DFT results

adsorbate-free Co(0001), surface Co atom (bonded to 9 Co, and to In of the adsorbate; level with the adsorbate-free surface's top heavy atom; one of 3 alike) beside reacted InMe3 (split into CH3In (on Co) and 2 × CH3 (on Co)), at a coverage of 1.19/nm² by r2SCAN ΔSCF on r2SCAN+rVV10 geometries (remark: its lab check passed, but had no case like this; its calibration, in a metal, may not carry over; other products may be lower; about the mean of a spin-split line) => Co 2p3/2 binding energy (referenced to the Fermi level, calibrated to one measured line) 778.33 eV
bare CoSi2(111), ending in a Si-Co-Si trilayer, surface Co atom (bonded to 6 Si, and to C and Al of the adsorbate; level with the adsorbate-free surface's top heavy atom) beside intact adsorbed AlEt3, coverage 0.91 per nm² by PBEsol ΔSCF on r2SCAN+rVV10 geometries (remark: its lab check passed, but had no case like this; its calibration, in a metal, may not carry over; at best metastable, as a reacted form is lower) => Co 2p3/2 binding energy (referenced to the Fermi level, calibrated to one measured line) 778.50 eV